Simulation summary

| compound | case | theory | remark | result |
|---|---|---|---|---|
| Si_C near the 4H-SiC(1-100)/SiO2 interface | 4-fold Si-coordinated site in 4H-SiC, 1.9 Å away from interface 1 | HSE06 | one site in one model; this method missed its lab check | a_iso (29Si, atom with the most spin, q = +1) -7.2 MHz |
| SiO2 on Si(001) (model 3) | Si dangling bond (backed by three Si, a centre of the Pb family) with added O near the interface, 0.9 Å into the Si from interface 1 | HSE06 | one site in one model; the passivant also bonds to other atoms; its rebonding leaves an atom further out short of a bond; this method missed its lab check | a_iso (29Si, atom with the most spin, q = 0) -296.8 MHz |
| vacant N site near the junction of Si2N2O with the (001) surface of Si | z = 3.3 Å into a-Si2N2O (z = 0 at interface 1), bonding neighbors: 3 Si | HSE06 | one site in one model; this method missed its lab check | a_iso (29Si, atom with the most spin, q = 0) -1052.8 MHz |
| interstitial O near the interface of SiO2 on Si0.75Ge0.25(001) strained to Si | 0.1 Å into the Si0.75Ge0.25 from interface 1, bonded to 2 Si at charge 0, bonded to 2 Si at charge -2 | HSE06 | one site in one model; its rebonding leaves an atom further out short of a bond; this method missed its lab check | a_iso (29Si, atom with the most spin, q = -1) -316.4 MHz |
| Si vacancy near the interface of HfO2/SiO2 on (001)-oriented Si | interface 1: upper (001) face of Si next to SiO2, distance into Si: 4.4 Å, site coordination: 4 Si | HSE06 | one site in one model; this method missed its lab check | a_iso (29Si, atom with the most spin, q = -1) -282.2 MHz |
| Ge vacancy near the interface of pseudomorphic Si on Si0.75Ge0.25(001) | d = 2.1 Å from interface 1 into Si0.75Ge0.25, NN: 4 Si | HSE06 | one site in one model; this method missed its lab check | a_iso (29Si, atom with the most spin, q = +1) -272.7 MHz |
| an O vacancy near the interface of amorphous SiO2 on β-Ga2O3(-201) | 3.1 Å into the amorphous SiO2 from interface 2, at a site bonded to 2 Si | HSE06 | one site in one model; this method missed its lab check | a_iso (29Si, atom with the most spin, q = +1) -1331.9 MHz |